Simulation summary

[PBEsol] Mo substituting for Al at the Σ3 (112)[1-10] symmetric tilt grain boundary in L12 Al3Sc, one solute atom per 1.64 nm² (remark: not checked against measurements; the solute relaxes over 1 Å off that site): segregation energy from a substitutional site in bulk Al3Sc (negative if bound) (most stable site) = -0.62 eV